First-principles data

Task: estimate the rev-vdW-DF2 result for NiCl2 adsorbed on the H-precovered (2.6 nm⁻²), Ni/Si-terminated NiSi(111) surface (surface cell area 1.16 nm²) (remark: the layer rearranges into a higher form than its reference, and a lower one may exist; it may split as it lands).
Answer: shortest adsorbate-to-substrate Ni–Si bond distance 2.30 Å, d_min(Ni_ads-Ni_surf) 2.52 Å, shortest adsorbate-to-substrate Cl–Ni bond distance 2.34 Å, shortest adsorbate-to-substrate Cl–Si bond distance 2.17 Å and d_max(Ni-Cl) within the adsorbate 2.38 Å

Task: estimate the r2SCAN on HSE06 geometries result for Sc on Si's site in 3C-SiC (F-43m) (3C polytype, charge 0, spin 1/2, about C3v symmetry, nucleus: Si with 4 C at 1.84 to 1.90 Å, 3.86 Å from the atom with the most spin, mean of 6 alike).
Answer: site spin magnetisation (Voronoi-cell integration) 0.000 electrons

Task: estimate the harmonic transition-state theory on RPBE//rev-vdW-DF2 result for the reaction AlI3* → AlI2* + I* on Al-terminated γ-TiAl(110) precovered with 4.4 N(CH3)2 per nm² (surface cell area 1.37 nm²) (remark: the saddle has no imaginary mode on a rigid slab; the layer rearranges into a higher form than its reference, and a lower one may exist; any barrier to entering the layer is left out; may be too fast, as any rise to the separated fragments isn't counted).
Answer: log10 of the reactive sticking coefficient at 300 °C, neglecting site blocking by the layer -27.5

Task: estimate the r2SCAN+rVV10 result for one Sn atom on free-standing monolayer 1H-MoTe2 with one Mo vacancy (where it lands, in a periodic sheet of 62 atoms).
Answer: E_HOMO vs. vacuum level on the side with the atom -4.83 eV and lowest unoccupied level relative to vacuum on the atom side -4.41 eV

Q: What does r2SCAN give for an O atom (bonded to 3 Ga; 3.81 Å from the defect) at an O vacancy holding one H (charge -1; as H on metal; the missing O was bonded to 2 Ga and 2 Zn; nearest metals Zn at 1.6 Å, Ga at 1.8 Å, Ga at 2.1 Å, Zn at 2.2 Å and Ga at 3.2 Å) in amorphous Ga-Zn oxide (Ga:Zn = 5:1) (remark: not checked against measurements; a learned potential made the glass; metals trap two of the electrons; without the cell's charged background, about 0.2 eV higher per unit of positive charge; with the core hole its sign may differ)?
A: The O 1s binding energy shift without final-state effects, relative to the O average in the defect-free film is 0.57 eV and the initial-state oxygen 1s core-electron binding energy minus that of the same atom without the defect is -0.24 eV.

Q: What does dielectric-dependent range-separated hybrid r2SCAN give for an adatom of Si on free-standing monolayer 1T-PtSe2 (remark: the same atoms are lower as another defect; such values missed their lab check)?
A: The E(+2/+1) - E_VBM is -0.14 eV, the E_CBM - E(+2/+1) is 2.61 eV, the defect level ε(+2/+1) with respect to the vacuum level is -6.58 eV, the E(+1/0) - E_VBM is 0.28 eV, the donor ionization energy (+1/0) is 2.19 eV and the defect level ε(+1/0) with respect to the vacuum level is -6.16 eV.

Task: estimate the r2SCAN+rVV10 result for the etch step Cl2(g) → Cl (on 1 As) + Cl (on 1 Ga) (Cl2 breaking its Cl-Cl bond) on clean In0.5Ga0.5As(110) surface (1.46 nm² surface cell) (remark: the alloy is an ordered stand-in; so low a frequency is only rough).
Answer: lower bound on the imaginary frequency of the transition state 73 cm^-1

Q: What does r2SCAN+rVV10 give for WS2 (P63/mmc) (polytype 2H, tensile axis [0001], other σ_ij = 0)?
A: The minimum W–S distance at maximum stress among atoms that are neighbors in the unstrained crystal is 2.41 Å and the length of the longest original W–S bond at the stress maximum is 2.41 Å.